Computed values

Crystal	Symmetry	System	Method	Result
ordered BaAg2ZnSi0.5Ge0.5	Pmm2	1/1 SL	DFT-r2SCAN	Ge–neighbour distance averaged over the 4 closest atoms 2.691 Å
MgHgCd2Se4	P2221	2 + 2 superlattice	MGGAC	electron effective mass 0.16 m0
ordered Ca2Pt2Zn0.5Cd0.5	Pmmm	1/1 SL	DFT-r2SCAN	V/N 22 A^3/atom
ordered BiTa0.5Nb0.5O4	P2	1/1 SL	DFT-HSE06	calculated energy gap 3.5 eV
ordered K0.5Rb0.5BrF	Cmmm	1/1 SL	evGW@r2SCAN	calculated energy gap 6.3 eV
Pt5Sn	Cmmm	-	DFT-r2SCAN	a 4.014 Å; cell length b 11.95 Å; c lattice constant 3.989 Å; calculated density 18.99 g/cm^3; mean nearest-neighbour distance 2.802 Å; Sn–neighbour distance averaged over the 12 closest atoms 2.824 Å
NiZn3	I4/mmm	-	DFT-r2SCAN	density of states within about 0.4 eV of the Fermi energy 0.284 states/eV per atom
CoAlGe	P4/nmm	-	PET-OMat-S (machine-learned potential)	modulus of rigidity (Hill average) 61.43 GPa; aggregate Young's modulus Y (VRH) 157.4 GPa; C11 190.7 GPa; C12 52.79 GPa; C13 88.33 GPa; C33 271.9 GPa
Ti4Ir	I4/m	-	DFT-PBEsol	density of states within about 0.4 eV of the Fermi energy 1.253 states/eV per atom
TiGeO4	P21	4 + 4 superlattice	DFT-PBEsol	electron effective mass 1.02 m0
MnAsTe2	R-3m	2/2 SL	DFT-r2SCAN	net magnetic moment μ 1.0 μB/atom
ordered Mg0.5Cd0.5Te	P-6m2	2/2 SL	SG4	V/N 26 A^3/atom
Pb2CdHgS3Se	R3m	2 + 2 superlattice	DFT-HSE06	E_form -0.4 eV per atom
AgAuCu4	C2/m	2/2 SL	DFT-PBEsol	density of states within about 0.4 eV of the Fermi energy 0.287 states/eV per atom
MgZrO3	R3c	-	DFT-r2SCAN	calculated density 4.736 g/cm^3; mean nearest-neighbour distance 2.041 Å; a 5.284 Å; c lattice constant 14.23 Å; Zr–neighbour distance averaged over the 3 closest atoms 2.040 Å
AgAuO2	P2/m	1 + 1 superlattice	DFT-r2SCAN	median optical excitation energy 1.701 eV